When La2NiRh3Ga4 (P-4m2) is calculated with DFT-r2SCAN, the elastic stiffness constant C11 is 147 GPa, the elastic stiffness constant C12 is 82.1 GPa, the elastic stiffness constant C13 is 113 GPa, the elastic stiffness constant C33 is 157 GPa, the elastic stiffness constant C44 is 34.0 GPa and the elastic stiffness constant C66 is 10.5 GPa.